Computed values

r2SCAN run on YMgAg4 in C2/m, monoclinic finished: bare intraband plasma frequency ħω_p = 5.38 eV, lowest of the three principal unscreened plasma energies = 5.26 eV, lowest plasmon energy = 9.53 eV, Q_LSP (−ε′/ε″) at 633 nm = 0.63, solar absorptance α_s (opaque) = 36 %, T_lum (film thickness 10 nm) = 36 %
r2SCAN run on Hf4GaC2P in P-6m2, hexagonal finished: bare intraband plasma frequency ħω_p = 4.02 eV, lowest of the three principal unscreened plasma energies = 1.53 eV, lowest plasmon energy = 19.56 eV, solar absorptance α_s (opaque) = 50 %, T_lum (film thickness 10 nm) = 32 %, spectral width of the hyperbolic regime = 0.00 eV
r2SCAN run on AuCu3-type YbTl3 finished: bare intraband plasma frequency ħω_p = 6.99 eV, lowest plasmon energy = 10.48 eV, Q_LSP (−ε′/ε″) at 633 nm = 2.4, solar absorptance α_s (opaque) = 16 %, T_lum (film thickness 10 nm) = 31 %, mean imaginary part of the interband dielectric function from 800 to 2500 nm = 62
r2SCAN run on Ba2Ag3ZnSn4 in P-4m2, tetragonal finished: bare intraband plasma frequency ħω_p = 4.73 eV, lowest of the three principal unscreened plasma energies = 3.07 eV, lowest plasmon energy = 10.98 eV, solar absorptance α_s (opaque) = 42 %, T_lum (film thickness 10 nm) = 33 %, spectral width of the hyperbolic regime = 0.00 eV
r2SCAN run on Ta2NbC2 in C2/c, monoclinic finished: bare intraband plasma frequency ħω_p = 4.51 eV, lowest of the three principal unscreened plasma energies = 3.08 eV, lowest plasmon energy = 23.56 eV, solar absorptance α_s (opaque) = 46 %, T_lum (film thickness 10 nm) = 22 %, spectral width of the hyperbolic regime = 0.00 eV
r2SCAN run on Zr2CuGa2 in P4/mbm, tetragonal finished: bare intraband plasma frequency ħω_p = 2.71 eV, lowest of the three principal unscreened plasma energies = 2.30 eV, lowest plasmon energy = 14.79 eV, solar absorptance α_s (opaque) = 46 %, T_lum (film thickness 10 nm) = 23 %, spectral width of the hyperbolic regime = 0.00 eV
r2SCAN run on Zn3Sn in P-1 finished: bare intraband plasma frequency ħω_p = 5.46 eV, lowest of the three principal unscreened plasma energies = 3.80 eV, lowest plasmon energy = 12.54 eV, Q_LSP (−ε′/ε″) at 633 nm = 0.28, solar absorptance α_s (opaque) = 30 %, T_lum (film thickness 10 nm) = 12 %
r2SCAN run on Zr6AlN in R-3 finished: bare intraband plasma frequency ħω_p = 2.77 eV, lowest of the three principal unscreened plasma energies = 2.55 eV, lowest plasmon energy = 15.24 eV, solar absorptance α_s (opaque) = 43 %, T_lum (film thickness 10 nm) = 24 %, spectral width of the hyperbolic regime = 0.00 eV
r2SCAN run on Hf2FeZn in P4/mmm, tetragonal finished: bare intraband plasma frequency ħω_p = 3.83 eV, lowest of the three principal unscreened plasma energies = 3.39 eV, lowest plasmon energy = 15.65 eV, solar absorptance α_s (opaque) = 48 %, T_lum (film thickness 10 nm) = 27 %, spectral width of the hyperbolic regime = 0.00 eV
r2SCAN run on ScZrFeNi in F-43m, cubic finished: bare intraband plasma frequency ħω_p = 4.20 eV, lowest plasmon energy = 13.91 eV, Q_LSP (−ε′/ε″) at 633 nm = 0.02, solar absorptance α_s (opaque) = 44 %, T_lum (film thickness 10 nm) = 26 %, mean imaginary part of the interband dielectric function from 800 to 2500 nm = 31
r2SCAN run on Ta2Nb10RuAu3 in Pmmm finished: bare intraband plasma frequency ħω_p = 2.52 eV, lowest of the three principal unscreened plasma energies = 2.44 eV, lowest plasmon energy = 17.63 eV, Q_LSP (−ε′/ε″) at 633 nm = 0.20, solar absorptance α_s (opaque) = 32 %, T_lum (film thickness 10 nm) = 12 %
r2SCAN run on BaLaAu2 in P4/mmm, tetragonal finished: bare intraband plasma frequency ħω_p = 4.54 eV, lowest of the three principal unscreened plasma energies = 4.22 eV, lowest plasmon energy = 9.96 eV, Q_LSP (−ε′/ε″) at 633 nm = 0.49, solar absorptance α_s (opaque) = 42 %, T_lum (film thickness 10 nm) = 51 %